Crystal & Space group & System & Functional & Eg (HSE06, α = 15%) [eV] \\
\hline
tetragonal VMo2O6 & P42/mnm & share: 15 & HSE06 with 15% exact exchange & 0.00 \\